compound, case, theory, remark, quadrupole coupling C_Q of ¹⁷O [MHz], field-gradient asymmetry η
amorphous oxide of Ga and Zn in the atomic ratio 2:1, "O atom (bonded to 2 Ga and 1 Zn; 2.78 Å from the defect) at an O vacancy holding one H (charge +1; as H on metal; the missing O was bonded to 3 Ga; nearest metals Ga at 1.8 Å, Ga at 1.9 Å, Ga at 2.9 Å, Ga at 3.5 Å and Zn at 3.5 Å)", r²SCAN, such values missed their lab check; a learned potential made the glass, 5.08, 0.62